CaBi2O4 [Fdd2] / DFT-r2SCAN (remark: doubtful: it includes the strain energy of another functional's geometry) / formation energy from the elements -1.8 eV per atom
Ca-Au-Bi compound CaAuBi2 [P4/nmm, tetragonal] / DFT (LDA) / mean density of states in a window of roughly ±0.2 eV centred on E_F 0.528 states/eV per atom